With scalar-relativistic r2SCAN, we obtain for an isolated pair of neutral B and K atoms (lowest electronic state found, classical scattering by the repulsive part of the potential, K striking B at rest, by laboratory energy) (remark: not checked against measurements) a nuclear stopping cross section at 462 eV of 322 eV Å², a nuclear stopping cross section at 1385 eV of 490 eV Å², a nuclear stopping cross section at 4617 eV of 632 eV Å² and a nuclear stopping cross section at 13851 eV of 706 eV Å².